| compound | symmetry | method | calculated band gap E_g [eV] |
|---|---|---|---|
| Ca2AlGaN2 | Ima2 | r²SCAN | 0.00 |